Calculations on gaseous SiS2⁺ (doublet, cation of: silicon disulfide) with ωB97X-D3(BJ) yield a shortest Si-S distance (center to ligand) of 1.894 Å, a longest Si-S distance (center to ligand) of 1.984 Å and a S-Si-S angle of 180 degrees.